Computed values

ωB97M-V//PBE0-D3(BJ) gives the gas-phase reaction InH2(NiPr2) → InH2 + NiPr2 (remark: not checked against measurements) a BDE at 298 K of 263.0 kJ/mol, a G(products) − G(reactants) at 298 K and 1 bar of 210 kJ/mol, a G(products) − G(reactants) at 500 K and 1 bar of 174 kJ/mol and a G(products) − G(reactants) at 700 K and 1 bar of 139 kJ/mol.
r2SCAN meta-GGA predicts that an O atom (bonded to 2 In and 1 Ga at 1.86 to 2.14 Å) in amorphous InGaZnO4 (defect-free, quenched sample 1) (remark: such values missed their lab check; a learned potential made the glass; the sign means little, as η is near 1) has a C_Q(¹⁷O) of 3.71 MHz and a quadrupolar asymmetry parameter ηQ of 0.93.
r2SCAN meta-GGA gives an O atom (bonded to 2 Ga and 1 Zn; 2.94 Å from the defect) at an O vacancy holding two H (charge 0; as two H on metals; the missing O was bonded to 2 Ga and 1 Zn; nearest metals Ga at 1.7 Å, Zn at 1.9 Å, Ga at 2.9 Å, Zn at 3.4 Å and Zn at 3.6 Å) in amorphous oxide of Ga and Zn in the atomic ratio 1:5 (remark: such values missed their lab check; a learned potential made the glass; includes a lasting rearrangement of the glass) a C_Q(¹⁷O) of 4.94 MHz and a quadrupolar asymmetry parameter ηQ of 0.55.
DFT (PBEsol) predicts that a symmetric Σ = 11 [1-10] tilt boundary on the (113) plane of b.c.c. W (remark: not checked against measurements) has a work of separation of the interface of 5.59 J m-2.
PBE0-D3(BJ)/SMD//B3LYP-D4 with no outer waters predicts that the aqueous equilibrium [Sc(H2O)7]³⁺ + C2H4O7P2⁴⁻ ⇌ [Sc(C2H5O7P2)(OH)(H2O)3]⁻ + 3 H2O (ligand, in any protonation state: 1-hydroxyethane-1,1-diphosphonate) (remark: the same calculation in ωB97M-V/SMD missed its lab check; the method's mean absolute error on like measurements is 8.8 log units) has a log stability constant (log₁₀ K) at 25 °C of 50.3.
r2SCAN+rVV10 gives 3 Mn atoms clustered on an α-cristobalite SiO2(101) surface having 4.9 single surface hydroxyls (one OH per Si) per nm² (remark: this method missed its lab check; reactions weren't searched for, so a lower one may exist) an energy of the surface-bond-breaking configuration relative to the lowest-energy intact configuration of -1.99 eV.
RPBE//r2SCAN+rVV10 gives the reaction Mg (adatom) + In (top layer) → Mg (top layer) + In (adatom) (an adatom's exchange into the top layer) on clean InAs(110) surface (periodic surface cell, 1.57 nm²) (remark: not checked against measurements) a reaction energy of -0.51 eV.
r2SCAN+rVV10 predicts that Hf0.5Zr0.5O2 (Pca2₁) doped with Ti at 6.25% of the cation sublattice ((001) film, +3% epitaxial strain, one Hf15Zr15Ti2O64 SQS supercell) has an average Born effective charge of Ti of 5.27 e, an average Born effective charge of Hf of 5.29 e, an average Born effective charge of Zr of 5.35 e and an average Born effective charge of O of -2.66 e.
ωB97M-V//PBE0-D3(BJ) predicts that the gas-phase reaction Zr(NMe2)3(OMe) → ZrH(NMe2)3 + HCHO (remark: not checked against measurements; the saddle lies below the separated products) has a ΔH‡ (298 K), one step of 235.9 kJ/mol, a one-step activation free energy at 298 K and 1 bar of 239 kJ/mol, a one-step activation free energy at 500 K and 1 bar of 240 kJ/mol and a one-step activation free energy at 700 K and 1 bar of 240 kJ/mol.
scalar-relativistic r2SCAN predicts that a single gas-phase pair of neutral Na and Tc atoms (most stable electronic state found) has an ε_HOMO(R = 1.1 Å) of -3.98 eV, an ε_HOMO(R = 1.2 Å) of -3.44 eV, an ε_HOMO(R = 1.3 Å) of -3.51 eV, an ε_HOMO(R = 1.4 Å) of -3.73 eV, an ε_HOMO(R = 1.5 Å) of -3.87 eV and an ε_HOMO(R = 1.6 Å) of -3.84 eV.
LC-ωPBE-D3(BJ)/SMD//B3LYP-D4 predicts that the silicon nitride wet-etch step in which water, aided by H3PO4, cleaves the Si-N bond of the model cluster Si(NH2)3-NHSi(NH2)3 in aqueous solution (plus 3 explicit H2O, etchant conc. 1 M, proceeding associatively) (remark: this method missed its lab check; in ωB97M-V/SMD it lies below a neighboring minimum, so is no barrier from that side) has a Gibbs free energy of the second transition state (H transfer) relative to the separated reactants at 25 °C of -44.6 kJ/mol.
r2SCAN meta-GGA gives the hcp Ru (10-13)[1-210] symmetrical tilt grain boundary containing Si (dopant on Ru site, 4.5 dopant atoms/nm²) a min. Si-Ru interatomic distance, d_min of 2.43 Å, a closest Si-Si approach of 2.70 Å, a Bader partial charge on the Si solute of 0.44 e and an additional expansion perpendicular to the boundary plane vs. the clean boundary of -0.08 Å.
HSE06 on r2SCAN+rVV10 geometries gives lanthanum and scandium co-doped monoclinic Hf0.5Zr0.5O2 (P21/c) on 6.25% and 6.25% of cation sites respectively, with 3.12% of O sites vacant for charge compensation (zero stress, one Hf14Zr14La2Sc2O62 special quasirandom structure (SQS)) (remark: not checked against measurements) a computed energy band gap (counting any defect levels) of 5.49 eV.
r2SCAN+rVV10//rev-vdW-DF2 predicts that the reaction Ir(MeCp)(chd)* → Ir(cyclo[CH2CHCHCHCHCH])(MeCp)* + H* on Ir(111) precovered with 5.0 O per nm² (1.61 nm² cell, chd: 1,3-cyclohexadiene) (remark: the same calculation in rev-vdW-DF2 missed its lab check on clean surfaces' barriers; any barrier to entering the layer is left out) has a saddle-point energy with respect to the gaseous reactant of -1.26 eV.
PBE0-D3(BJ) predicts that gaseous AlF3(NCMe) (NCMe: acetonitrile) has a dipole moment of 9.87 D, an energy of the highest occupied molecular orbital of -10.06 eV, a computed HOMO-LUMO separation of 8.71 eV, a zero-point energy (ZPE) of 144.8 kJ/mol, an absolute entropy at 298 K (standard state) of 384 J/(mol K) and a harmonic frequency of the strongest IR band of 884 1/cm.
scalar-relativistic r2SCAN predicts that a single gas-phase pair of neutral P and Mn atoms (state: lowest found, ratio: interaction energy / unscreened nuclear repulsion energy) (remark: not checked against measurements) has a screening function of the repulsive pair potential at 0.2 Å of 0.268, a screening function of the repulsive pair potential at 0.25 Å of 0.214, a screening function of the repulsive pair potential at 0.3 Å of 0.169, a screening function of the repulsive pair potential at 0.35 Å of 0.133, a screening function of the repulsive pair potential at 0.4 Å of 0.107 and a screening function of the repulsive pair potential at 0.45 Å of 0.0871.
r2SCAN ΔSCF predicts that an In atom (neighbours O at 2.09, 2.14, 2.17, 2.23, 2.26 and 2.33 Å; nearest metal In at 3.23 Å) in amorphous In-Ga-Zn oxide (In:Ga:Zn = 2:1:1) (defect-free, quenched sample 5) (remark: not checked against measurements; a learned potential made the glass) has a ΔEB(In 3d) with respect to the pristine-film In average of 0.10 eV.
DFT-LDA gives SrTiO3 (perovskite, 8 f.u. cell, 7 Ca in place of Sr) (single SQS, zero stress, space group Pm, pseudocubic axes a ≤ b ≤ c) (remark: the same calculation in PBEsol on the r2SCAN+rVV10 structure missed its lab check) an ion-clamped dielectric constant in the a direction of 6.31, a bb component of the electronic dielectric tensor of 6.28 and an ε∞ along c of 6.32.
HSE06-D3(BJ)//r2SCAN+rVV10 with a ωB97M-V cluster correction predicts that the etch step (*Si)2(*SiCl)Si• + SF6(g) → (*Si)2(*SiCl)SiF + SF5(g) (the dangling bond taking F from SF6) on chlorine-passivated Si(100)-2×1 surface with one chlorine atom on each dimer atom (supercell cross-section 1.18 nm²) (remark: not checked against measurements) has a ΔE_ads prior to reaction (< 0 when bound) of -0.21 eV, an energy of reaction for infinitely separated reactants and products of -1.34 eV, a reaction energy from separated reactants to adsorbed products of -1.61 eV and an energy required to desorb the volatile reaction product of 0.27 eV.
r2SCAN+rVV10//rev-vdW-DF2 gives splitting of chemisorbed C2H6 into adsorbed C2H5 and a hydrogen adatom on Al-terminated θ-CuAl2(001) (remark: not checked against measurements) a ΔE_rxn (species adsorbed separately) of 0.33 eV.
B2GP-PLYP-D3(BJ)//ωB97X-D3(BJ) gives the gas-phase dissociative ionization e⁻ + GaCpMe2 → GaMe2 + Cp⁺ + 2 e⁻ (remark: not checked against measurements) a thermodynamic threshold energy at 0 K of 11.24 eV.
B2GP-PLYP-D3(BJ)//ωB97X-D3(BJ) gives gaseous RuOBr2 (name: dibromooxoruthenium) (remark: not checked against measurements) an anion VDE of 3.05 eV.
LAK on r2SCAN geometries predicts that an O atom (bonded to 2 In, 1 Ga and 1 Zn; 2.99 Å from the defect) at an O vacancy holding one H (charge -1; as H on metal; the missing O was bonded to 2 In and 2 Zn; nearest metals Zn at 2.0 Å, In at 2.3 Å, In at 2.4 Å, Ga at 2.5 Å and Zn at 2.6 Å) in amorphous In-Ga-Zn oxide (In:Ga:Zn = 3:1:1) (remark: such values missed their lab check; a learned potential made the glass; it may ionize in a larger cell; metals trap two of the electrons, and in HSE06 such forms are almost never as stable as charge +1) has a C_Q(¹⁷O) of -1.72 MHz.
r2SCAN+rVV10 gives near-interface regular Si–O bond, a-HfO2 on a-SiO2 (1.3 Å into the amorphous SiO2 from interface 1, total charge 0, reaction: Si-O + H2 → Si-H + H-O) (remark: one path at one site in one model; the products have a lower arrangement; not checked against measurements) a final-state energy on the reaction path, measured from the unreacted neutral site and isolated H2 of 2.89 eV.